When Co2YSi2 in I4/mmm (at the lattice parameters of Co2HfSi2) is calculated with PBEsol, the DOS near EF (about ±0.2 eV) is 0.465 states/eV per atom. When LaRu2Cd2B in P4/mmm (+4.5% equibiaxial strain in (001)) is calculated with optB88-vdW, the DOS near EF (about ±0.2 eV) is 0.560 states/eV per atom, the strain energy is 46.40 meV per atom and the direction-averaged in-plane stress σip (positive for tension) is 8.356 GPa. When W3MoC4 in Amm2 (+2.25% uniaxial strain along [100], other dimensions held) is calculated with PBE, the DOS near EF (about ±0.2 eV) is 0.173 states/eV per atom, the strain energy is 10.14 meV per atom and the applied uniaxial stress (σ > 0 for tension) is 14.34 GPa. We ran GFN1-xTB (tight binding) on ZrSe2 in Fm-3m and found that its DOS near EF (about ±0.2 eV) is 1.068 states/eV per atom, its mean Fermi speed is 1.316 10⁵ m/s and its total energy with respect to the P42/nmc structure is 25.30 meV per atom.